First-principles data

Crystal; Space group; System; Method; Result
W2S3Se; #156; neutral S-site vacancy (VS) (site 3 of 3), 24-atom cell, from the pure elements; PBE+D3(BJ); defect formation energy 3.61 eV
InGa2As2Sb(11-20) surface; #156; 4.3 Å film; PBEsol; electron affinity (EA) 3.60 eV